{"compound": "Cu2WO4", "space_group": "#42", "method": "r²SCANh", "energy of formation [eV/atom]": -1.51}